First-principles data

hydroxyl-covered (0001) face of alpha-Al<sub>2</sub>O<sub>3</sub> with 15.3 bridged OH groups/nm², band of the antisymmetric C-H stretch of CH2 bonded to two C (one mode per cell) at the reacting site after the step Ru(chd)(CO)3 → Ru(chd)(CO)2* + CO (chd = 1,3-cyclohexadiene), 1.4 nm² cell | r²SCAN+rVV10 (remark: such values missed their lab check in r2SCAN+rVV10; the product may have lower forms) | ω<sub>harm</sub>: 3060 cm⁻¹ | anharmonic wavenumber ν̃_anh (Morse approximation): 2926 cm⁻¹ | harmonic freq. (deuterated, H → D): 2264 cm⁻¹
interstitial O in non-crystalline In-Ga oxide of metal ratio In:Ga = 1:2 | HSE06 (relaxed in HSE06) (remark: a learned potential made the glass; not checked against measurements; it may sooner change its charge at most sites; a lower hop is often missed) | standard deviation over sites of the lowest single-hop barrier (charge 0, the O-O bond passes to another pair of O): 0.20 eV
unsupported 5-cation-layer Hf<sub>0.5</sub>Zr<sub>0.5</sub>O<sub>2</sub> (111) slab cleaved from the centrosymmetric orthorhombic Pbcn phase, indexed on a 4.9 × 5.7 × 5.2 Å cell, Hf and Zr in alternate planes, with 4 H2O taken up on each face per 48 Å² cell | r²SCAN on r²SCAN+rVV10 geometries (remark: the same calculation in r2SCAN+rVV10 missed its lab check; the bare film is only metastable) | average adsorption energy E<sub>ads</sub> per H<sub>2</sub>O molecule, referenced to the clean slab (negative if favourable): -1.307 eV
amorphous SiO<sub>2</sub> with a surface OH density of 4.1 nm⁻², reaction O-H* + O-Al(OMe)2* → (O)2Al(OMe)* + MeOH (later ligand exchange; following O-H* + Al(OMe)3 → O-Al(OMe)2* + MeOH; the grafted Al is bonded to one O and one OH of the surface), 1.45 nm² cell | r²SCAN+rVV10 (remark: one patch of a glass that a learned potential made) | zero-point correction to the reaction barrier: -0.14 eV | zero-point correction to the reaction energy to the separated products: -0.05 eV
CH3CHCHN(CH3)CH3 adsorbed on Al-terminated Ni2Al3(10-11) | rev-vdW-DF2 (remark: this method missed its lab check on binding energies) | harmonic free energy of adsorption at 10 Pa and 200 °C: -0.70 eV | harmonic free energy of adsorption at 10 Pa and 300 °C: -0.39 eV | harmonic free energy of adsorption at 10 Pa and 400 °C: -0.08 eV
AlN(0001) with 3/4 ML of F (1 ML = one per top-layer Al atom), C atom (bonded to 2 H, C and Zn, and to Al of the surface; C-C 1.57 Å, C-Zn 1.96 Å, C-surface Al 2.20 Å) of intact adsorbed ZnEt2, coverage 1.00 per nm² | r²SCAN on r²SCAN+rVV10 geometries (remark: the slab has an unscreened polarization field; at best metastable, as a reacted form is lower; a bond of the surface opens) | ground-state partial charge on C from Bader analysis: -0.73 e | QTAIM charge of C in the presence of the core hole, including the hole's charge: -1.38 e | increase in the adsorbate's Bader electron population with the core hole (an overestimate of the charge transfer): 0.20
an O vacancy with added H near the interface of amorphous ZrO2 on amorphous Al2O3, 0.1 Å into the amorphous Al2O3 from interface 1 | HISS (remark: one site in one model; the passivant doesn't stay bonded at the defect; the defect moves or rebonds away from this site; includes a wider rearrangement of the stack; the same calculation in HSE06 missed its lab check) | +3/+1 CTL referenced to the VBM of amorphous ZrO<sub>2</sub>: 4.26 eV
interstitial O in amorphous In-Zn oxide (In:Zn = 1:3), at a site where it rests at charge 0 as a peroxide ion, with O bonded to Zn at 1.98 Å, Zn at 2.04 Å, Zn at 2.42 Å, and O bonded to Zn at 1.98 Å, Zn at 2.04 Å, Fermi level at the conduction band minimum, against ½O2 | HSE (remark: a learned potential made the glass; not checked against measurements, and a related check on crystals missed; one site in one model; includes a lasting rearrangement of the glass) | formation energy of the defect in the -2 charge state: -0.41 eV
In-Ga-Zn oxide (amorphous, 1:3:2 metal atomic ratio), O atom (neighbours Ga at 1.91 Å (which has 4 O), Zn at 1.96 Å (4 O), Zn at 2.11 Å (4 O), In at 2.20 Å (5 O); 2.18 Å from the defect) at an O vacancy (charge +2; the missing O was bonded to 3 Ga and 1 Zn; nearest metals Ga at 2.1 Å, Ga at 2.3 Å, Ga at 2.3 Å, Zn at 2.4 Å and Ga at 3.0 Å) | r²SCAN with half a core hole (remark: such values missed their lab check; a learned potential made the glass) | O K-edge absorption onset shift relative to the same atom without the defect: 0.08 eV | change in oxygen K-edge X-ray absorption centroid energy from that of the same atom without the defect: -0.26 eV
zircon-type ZrSiO<sub>4</sub>, yttrium substitutional on zirconium, charge -1, atom: Si with 4 O at 1.61 to 1.63 Å, 3.0 Å from the defect | PBEsol ΔSCF on r²SCAN geometries (remark: such values missed their lab check; the frozen core may make Si's shifts 10 to 20% too large) | Si 2p BE shift vs. pristine crystal: -0.41 eV
alpha-quartz GeO<sub>2</sub>, aluminum-fluorine pair (Al<sub>Ge</sub>–F<sub>O</sub>), charge +1, spin 1/2, about C1 symmetry, nucleus: F with 1 Al at 1.77 Å and 1 Ge at 1.88 Å, part of the defect, 2.87 Å from the atom with the most spin | PBEsol on HSE06 geometries (remark: HSE06, which gave the structure, may spread the hole too far) | net spin within the atom's Voronoi cell: -0.001 electrons
bulk BaF2 (Fm-3m), etch reaction BaF2(s) + 2 CH4(g) → Ba(CH3)2(g) + 2 HF(g) | rev-vdW-DF2//r²SCAN+rVV10 (remark: only r2SCAN+rVV10 has a lab check's verdict) | net reaction energy per atom removed: 9.38 eV
Cl-modified TiN(100) (N → 3 Cl, 1.4 per nm²), initially bare, recoil ejection of TiCl from the surface, kick along the outward normal to the group TiCl as a whole with ligands that it shared with its neighbours, which has 4 Ti-N and 3 Cl-Ti bonds to the surface and whose Ti lies 2.53 Å below the highest atom, 0.71 nm² cell at 0 K, one trajectory after a recoil of 9.946 eV, the departing fragment being the kicked atoms with any ligands that hung on them, less any that have broken away | r²SCAN molecular dynamics | kinetic energy of the departing fragment along the surface normal at t = 12.54 fs: 8.54 eV | kinetic energy of the departing fragment along the surface normal at t = 22.66 fs: 7.40 eV | kinetic energy of the departing fragment along the surface normal at t = 36.06 fs: 5.99 eV | kinetic energy of the departing fragment along the surface normal at t = 51.05 fs: 4.69 eV | kinetic energy of the departing fragment along the surface normal at t = 66.98 fs: 3.92 eV | kinetic energy of the departing fragment along the surface normal at t = 83.24 fs: 3.54 eV
COH* → CO* + H* on Al/Cu-terminated θ-CuAl<sub>2</sub>(101) | RPBE//rev-vdW-DF2 (remark: not checked against measurements) | reaction energy at infinite separation of the adsorbed species: -0.83 eV
suspended 6-cation-layer-thick membrane cut parallel to the (101) plane of polar orthorhombic HfO<sub>2</sub> (Pmn2_1), indexed on a 3.4 × 5.1 × 3.8 Å cell, with 2 H2O taken up on each face per 26 Å² cell, faces named by its polarization as cut | LDA on r²SCAN+rVV10 geometries (remark: not checked against measurements; the film left that phase as it relaxed, and what it became depends on the search; sensitive to the arrangement of H) | vacuum level difference between the polar faces (positive minus negative): 0.09 eV
cubic AlAs, tin substitutional on aluminum, charge +1, atom: Al with 4 As at 2.45 to 2.47 Å, 4.1 Å from the defect | HSE06 ΔSCF on r²SCAN geometries (remark: such values missed their lab check, which had only other elements; one k-point can split like atoms by about 0.3 eV) | Al 2p BE shift vs. pristine crystal: 0.33 eV
In-Ga-Zn oxide (amorphous, 2:3:1 metal atomic ratio), Ga atom (bonded to 5 O; 3.89 Å from the defect) at an O vacancy with one H 5.5 Å away (charge +1; as H on metal; the missing O was bonded to 1 In and 2 Ga; the metals nearest to the vacant site are Ga at 1.8 Å, Ga at 2.1 Å, In at 2.3 Å, Ga at 2.8 Å and Ga at 3.3 Å) | r²SCAN (remark: not checked against measurements; a learned potential made the glass; without the cell's charged background, about 0.2 eV higher per unit of positive charge; with the core hole its sign may differ) | ΔE<sub>B</sub>(Ga 1s, initial state) with respect to the pristine-film Ga average: -0.07 eV | initial-state contribution to the Ga 1s binding energy shift, referenced to the same atom with no defect present: 0.17 eV
RhSi (Pnma), Sn migration by the interstitial mechanism, axes b < a < c | r²SCAN (remark: not checked against measurements) | diffusion barrier along [010]: 2.42 eV | in-plane migration barrier, (100) plane: 2.62 eV | 3D migration barrier: 2.64 eV | formation energy of the highest transition state for Sn migration, referenced to bulk Sn: 5.67 eV
Ge (Fd-3m) with Mn on 1.56% of the Ge sites (6.8×10²⁰ cm⁻³), periodic array of neutral dopants, at the undoped r2SCAN lattice, no spin-orbit coupling, conduction band edge taken at L | r²SCAN (remark: not checked against measurements; its carriers are neither clearly free nor bound; the valence band edge is ill-defined) | mean energy of the 2nd-lowest spin-minority Mn d-like level in the CB above the VB edge: 2.55 eV | minimum of the second-lowest minority-spin Mn d-derived conduction-band level relative to the valence band maximum: 2.42 eV | E<sub>top</sub> of the second-lowest minority-spin Mn-d resonance in the conduction band, relative to the valence-band maximum: 2.70 eV | occupation of the second-lowest Mn-d state within the conduction band (minority-spin channel): 0.0 % | share of the second-lowest minority-spin Mn d level in the conduction band residing on Mn: 35 %
gas-phase protolysis Ru(Me-amd)2(CO)2 + HI → Ru(Me-amd)I(CO)2 + HMe-amd, HMe-amd: N,N'-dimethylacetamidine, Me-amd: N,N'-dimethylacetamidinate | r²SCAN-D4//ωB97X-D3(BJ) (remark: the same calculation in ωB97M-V missed its lab check on activation energies) | TS enthalpy at 298 K relative to separated reactants (singlet pathway, step 2 of 2): -47.0 kJ/mol
otherwise H-covered 3C-SiC(001)-2×1, reaction C2H5* → H* + C2H4(g) (β-hydride elimination; the group's β H atom goes to the Si atom that bore the alkyl) at the two atoms of one dimer (Si-C2H5 and Si-H), 1.52 nm² cell | RPBE//r²SCAN+rVV10 (remark: not checked against measurements; other bonds change too) | E<sub>rxn</sub> to fully separated products: 2.33 eV | E<sub>rxn</sub>, adsorbed final state, no desorption: 2.44 eV | energy of desorption of the gaseous product: -0.12 eV
SiO2 on Si0.75Ge0.25(110) strained to Si, O atom (bonded to 2 Si at 1.62 Å with an angle of 141°; 2.0 Å from the defect's centre; 1.8 Å into the amorphous SiO2 from the interface) at a Si dangling bond (backed by two O and one Si) with added F (charge 0; 1.7 Å into the amorphous SiO2 from the interface) in a stack | r²SCAN ΔSCF on HSE06 geometries (remark: atoms' shifts narrowly missed their lab check; one small model of the interface) | core-level shift (CLS) of O 1s from its mean binding energy inside the pristine (defect-free) amorphous SiO<sub>2</sub>: -0.43 eV
Ru(0001) with a quarter monolayer of atomic oxygen adsorbed at hcp hollows in a (2×2) arrangement, Cl atom (bonded to W; one of 2 alike) of intact adsorbed WOCl4, coverage 0.99 per nm² | r²SCAN+rVV10 (remark: at best metastable, as a reacted form is lower) | r(Cl-W): 2.30 Å | vertical offset Δz from the highest non-H atom of the pre-adsorption surface: 2.6 Å
InGaZnO<sub>4</sub> (amorphous), In atom (neighbours O at 2.08, 2.12, 2.23, 2.33 and 2.35 Å; nearest metal Ga at 2.83 Å; 3.31 Å from the defect) with the most spin in its sphere at an O vacancy holding one H (charge 0; as H on metal; the missing O was bonded to 1 In, 2 Ga and 1 Zn; nearest metals Ga at 1.8 Å, Zn at 2.1 Å, In at 2.3 Å, Ga at 2.4 Å and In at 3.3 Å) | LAK on r²SCAN geometries (remark: not checked against measurements; a learned potential made the glass; it may ionize in a larger cell; the isotropic part lacks core polarization; this form is never the stable one in HSE06) | isotropic hyperfine constant A<sub>iso</sub> of ¹¹⁵In: 3278 MHz | ¹¹⁵In A-tensor principal value (smallest by absolute value): 3212 MHz | intermediate-magnitude principal value of the ¹¹⁵In hyperfine tensor: 3214 MHz | A<sub>max</sub>(¹¹⁵In) (hyperfine principal value of largest magnitude): 3408 MHz